Calculated properties

monoclinic HfO2(010) between W(110) electrodes with 5.6 more O per nm², O atom (bonded to 1 W at 1.99 Å and 2 Hf at 2.09 to 2.14 Å; 2.2 Å from the defect's centre; 2.1 Å into the monoclinic HfO2(010) from the electrode's outer plane) at an O vacancy (1.8 Å into the monoclinic HfO2(010) from the electrode's outer plane) in a stack; r²SCAN ΔSCF (remark: atoms' shifts narrowly missed their lab check; one small model of the interface; the oxide's binding energies are probably too high); O 1s BE (vs. EF, calibrated to one measured line) 530.35 eV
quartz (silicon dioxide) [P3₂21, No. 154], germanium-gallium pair (Ge(Si)–Ga(Si)), charge 0, spin 1/2, about C1 symmetry, nucleus: Ge with 4 O at 1.71 to 1.81 Å, part of the defect, 1.81 Å from the atom with the most spin; PBEsol on HSE06 geometries (remark: HSE06, which gave the structure, may spread the hole too far); nuclear quadrupole coupling constant CQ of ⁷³Ge -23.4 MHz; Voronoi atomic spin population ρ -0.007 electrons
monoclinic HfO2 [P21/c], Te on O's site, charge -1, spin 1/2, on the O site with 3 Hf at a mean 2.08 Å, about C1 symmetry, nucleus: Hf with 7 O at 2.05 to 2.24 Å, 3.45 Å from the atom with the most spin; PBEsol on HSE06 geometries (remark: hardly checked against measurements for such a metal; the orbital term is left out, and may be large; the isotropic part lacks core polarization); A_iso(¹⁷⁷Hf) 7.01 MHz; ¹⁷⁷Hf dipolar HFC A_dip (A∥ = A_iso + 2A_dip) -0.36 MHz
(100)-oriented δ-ZnCl₂ surface, reaction Zn* + 2 Cl* + 2 SMe2(g) → Zn vacancy + ZnCl2(SMe2)2(g) at a top Zn atom (originally bonded to 4 Cl), 1.82 nm² supercell; r²SCAN+rVV10 (remark: not checked against measurements); ΔE_overall per atom removed 0.79 eV
polar-oriented Al₀.₂₅Ga₀.₇₅N with Si₃N₄ overlayers, Al atom (bonded to 3 N at 1.76 to 1.89 Å; 2.2 Å from the defect's centre; 1.1 Å into the Al0.25Ga0.75N from the interface at the N face (000-1) of Al0.25Ga0.75N) at an N vacancy (charge +1; 3.3 Å into the Al0.25Ga0.75N from the interface at the N face (000-1) of Al0.25Ga0.75N) in a stack; r²SCAN ΔSCF on HSE06 geometries (remark: atoms' shifts narrowly missed their lab check; one small model of the interface; the frozen core made Al's shifts 12% off in test molecules); Al 2p chemical shift relative to the same atom in the absence of the defect 0.91 eV
O monovacancy close to the am-SiO₂/beta-Ga₂O₃(-201) heterointerface, layer: amorphous SiO₂, distance from interface 2: 3.1 Å, bonded atoms: 2 Si; HISS (remark: one site in one model; a metastable level in HSE06; includes a wider rearrangement of the stack; its rebonding leaves an atom further out short of a bond; not converged with the cell's size; the same calculation in HSE06 missed its lab check); (+2/+1) charge transition level above the VBM of β-Ga₂O₃ 5.09 eV
decomposition of (CH₃)₃CNH₂* into CH₃C(CH₂)(CH₃)NH₂* and H* over Ru(0001) with MeCp preadsorbed at 1.9 × 10¹⁴ cm⁻², supercell area of 1.59 nm²; harmonic transition-state theory on r²SCAN+rVV10//rev-vdW-DF2 (remark: the same calculation in rev-vdW-DF2 missed its lab check on clean surfaces' barriers; may be too fast, as any rise to the separated fragments isn't counted); log₁₀ of the forward rate constant kf (s⁻¹) at 200 °C 6.3; log₁₀ of the forward rate constant kf (s⁻¹) at 300 °C 7.3; log₁₀ of the forward rate constant kf (s⁻¹) at 400 °C 8.1
amorphous HfSiO4, reaction Si-O + H2S → Si-SH + H-O of one molecule with one Si-O bond, at one 1.61 Å bond picked for a low transition state and for a low product, with the attacked Si bonded to 4 O, and the leaving O to 1 Si and 1 Hf at an angle of 137° to the bond; transition-state theory on r²SCAN+rVV10 (remark: not checked against measurements; a learned potential made the glass; other bonds change too; may be several orders of magnitude too high; the search is unsure in glasses with a metal; the highest of 2 saddles; the attacked bond doesn't fully break; a higher saddle may lie on the way; no tunnelling or back reaction); decadic logarithm of the rate in s⁻¹, normalised per bond, with the dissolved molecules in equilibrium with 1 bar of gas at 25 °C 2.9
(100)-oriented Si slab with a 2×1 reconstruction and every dimer atom singly terminated by Br, one impact of a neutral 50 eV Ar atom, incident at 30° from the normal, on a line that passes 1.79 Å from Br 2.1 Å above the top and 1.40 Å from Si at the top, slab at 0 K, depths below the host's highest atom, negative above it; r²SCAN molecular dynamics (remark: one trajectory, not a mean); shortest projectile–atom distance in the 26.7 fs snapshot 2.24 Å; shortest projectile–atom distance in the 31.2 fs snapshot 2.28 Å; shortest projectile–atom distance in the 47.9 fs snapshot 1.40 Å; shortest projectile–atom distance in the 192.5 fs snapshot 3.27 Å; shortest projectile–atom distance in the 322.7 fs snapshot 3.36 Å; shortest projectile–atom distance in the 418.1 fs snapshot 3.96 Å
amorphous ZrB₂ with one Zr atom replaced by Na, mean across local environments, one per site; PBEsol on r²SCAN geometries (remark: not checked against measurements; a learned potential made the glass); substitution energy relative to bulk Na and bulk Zr 3.17 eV
cubic hafnium monocarbide [Fm-3m, No. 225], iridium interstitial migration; RPBE on r²SCAN geometries (remark: not checked against measurements); 3D migration barrier 1.77 eV; solution energy at the highest saddle point, relative to bulk Ir 9.45 eV; energy cost of the true interstitial over the most stable form, where it replaces a host atom on its site 0.88 eV; interstitial migration energy Em along a path that never takes a substitutional site 0.89 eV
AlN(10-10), with one OH on each top Al and one H on each top N, surface O atom (bonded to H and Al, and to Mo of the adsorbate; donating an H bond to O; level with the adsorbate-free surface's top heavy atom; one of 2 alike) beside intact adsorbed MoO2Cl2, coverage 1.08 per nm²; HSE06 ΔSCF on r²SCAN+rVV10 geometries (remark: its lab check passed, but had no case like this; the surface is metastable, as it has a lower form); O 1s BE (vs. E_vac of the adsorbate-free surface, one-point calibration to experiment) 536.83 eV